WC run on Rh3Al intermetallic (P63/mmc), cadmium incorporated on the aluminum sublattice, 1 in every 6 substituted (remark: doubtful: it includes the strain energy of another functional's geometry) finished: substitution energy = 2.14 eV
DFT-PBE run on ordered Hf0.5Ti0.5VO4 (Cmm2) finished: formation energy = -2.71 eV per atom
DFT-PBE run on PtTe2, (10-10) film, about 14 Å thick, with S for the outermost Te finished: work function = 5.56 eV
DFT-PBE run on Hf2ZrTi3N6 (P2/m), S substituting for N (next to 1 Hf, 4 Ti and 1 Zr), 8.33% S finished: lattice constant a = 5.514 Å, lattice constant b = 3.162 Å, lattice constant c = 7.788 Å, mean distance from the doped site to its 6 nearest neighbours = 2.456 Å, change in volume per atom = 4.270 %